Computed values

Crystal, Symmetry, System, Method, Remark, Result
AlInSc3N5, R3m, -, DFT-r2SCAN, -, atomic volume 11.0 A^3/atom
K6AgAuO2, P-6m2, -, SevenNet-0 (machine-learned potential), without LO-TO splitting, highest phonon wavenumber at q = 0 (without LO–TO splitting) 343 1/cm
Sc4AsP2Te, Cmmm, -, DFT-HSE06, -, Debye temperature from elastic constants 451.1 K
TaHfAlO6, P42nm, -, r²SCAN+D3(BJ)-ATM, -, E_f -3.38 eV per atom
Ti2SiSn, I-4m2, -, DFT-r2SCAN, -, E_f -0.36 eV per atom
SnZn2AuLa, I4mm, at the lattice parameters of SrAuZn2Sn, DFT-HSE06, -, calculated E_gap 0.00 eV
Fe2CrCSn, P4/mmm, uniaxially strained by -3% along [001], PBEsol+DMFT, -, highest long-lived on-site d-electron moment in the paramagnetic (PM) phase 1.179 μB; largest unscreened (instantaneous) d-shell local moment 2.206 μB; mass enhancement factor 2.874
GaCsSe2, C2/c, -, r²SCAN+SOC, -, atomic volume 35.0 A^3/atom
TaYO4, C2/m, -, DFT-PBEsol, -, average electron effective mass 1.06 m0
PtMn2W, P4/mmm, uniaxially strained by +0.8% along [110], PET-OMat-S (machine-learned potential), -, atomic volume 13.8 A^3/atom
δ′-NbN, P63/mmc, uniaxially strained by -1.5% along [1-100], DFT-HSE06, -, "near-Fermi-level density of states (DOS, window half-width ≈ 0.2 eV) 0.123 states/eV per atom; E(ε) − E(0) 4.078 meV atom⁻¹; axial stress under uniaxial loading (tensile positive) -8.584 GPa"
Al3Ga2InSb6, Pmm2, -, SCAN, -, average electron effective mass 0.04 m0